r2SCAN predicts that a near-interface oxygen vacancy at SiO2/4H-SiC(11-20) (site in the amorphous SiO2 film, 0.6 Å off interface 2, bonds to 1 carbon and 1 silicon) (remark: one site in one model; the same calculation in HSE06 missed its lab check) has a transition level above valence band of 4H-SiC (+1/0) of 0.73 eV.